{"formula": "BeCd4S5", "sg": "I-4, no. 82", "xc": "HSE06", "lattice constant a [Å]": 8.935, "lattice constant c [Å]": 5.692, "density [g/cm³]": 4.524, "mean distance to the nearest neighbour [Å]": 2.333, "mean distance from Cd to its 4 nearest neighbours [Å]": 2.546}
{"formula": "brownmillerite-type Sr2In2O5", "case": "manganese incorporated on the indium sublattice (6-fold site), substitution level 1/8", "xc": "r²SCAN", "lattice constant a [Å]": 16.20, "lattice constant b [Å]": 5.932, "lattice constant c [Å]": 5.717, "mean distance from the doped site to its 6 nearest neighbours [Å]": 2.068, "change in volume per atom [%]": -2.179}